DFT results

r2SCAN+U gives CrCaKF6 (R3) (remark: the magnetic order is undecided) a magnetization M of 0.00 Bohr magnetons per atom.
PBE gives zirconium monosulfide (ZrS) (P4/nmm) a ρ of 5.69 g cm⁻³, a ΔE vs. competing phases of 183 meV per atom, an E_coh per atom of 6.11 eV per atom and a density of states at the Fermi energy of 0.72 per eV per atom.
HSE06 gives NiNa2Se2 (Cmc2_1) a calculated E_gap of 1.93 eV.
r²SCAN gives VK6SbTe3 (P6_3mc) (remark: the magnetic order is undecided) a max. atomic moment of 2.05 μ_B, a saturation magnetisation μ_0M_s of 0.05 T and an energy gain of the FM state over the most stable alternative spin configuration of 0.6 meV per magnetic atom.